## KCrCl3 [C2/c]
r2SCAN+U+rVV10 results
E_form: -1.72 eV per atom
observed: KCrCl3 (phase not stated): formation enthalpy -203.7 kcal/mol, or -1.767 eV/atom

## Na2Pd2In [C2/c]
r²SCAN results
D_calc: 5.60 g/cm^3
energy of cohesion: 2.82 eV per atom
total DOS at the Fermi energy: 0.34 per eV per atom

## BaTl [Pm-3m]
r²SCAN results
volume per atom: 39.5 A^3/atom

## NaMg2GaS4 [I-4]
r²SCAN results
calculated VBM–CBM gap: 3.16 eV

## La2Pd7Au3 [R3m]
r2SCAN+rVV10 results
calculated VBM–CBM gap: 0.00 eV

## lithium antimonate [R-3], temperature: 300, carriers: electrons, doping: 19
r²SCAN results
electron mobility μ_e at 300 K along the second-highest-mobility axis (AMSET): 109 cm² V⁻¹ s⁻¹
ratio of POP to total scattering rate for electrons in the pristine crystal at T = 300 K: 94 %
μ_n from AMSET at 300 K and 10¹⁹ electrons/cm³: 73 cm² V⁻¹ s⁻¹
n-type electrical conductivity from AMSET at a carrier density of 10¹⁹ cm⁻³ and T = 300 K: 116 S/cm
peak n-type ZT at 300 K with an assumed lattice thermal conductivity: 0.09
electron deformation potential: 5.1 eV

## TiVNiZn [F-43m]
r²SCAN results
volume per atom: 13.5 A^3/atom

## CsSr2Cl5 [Imm2]
r2SCAN+rVV10 results
volume per atom: 33.7 A^3/atom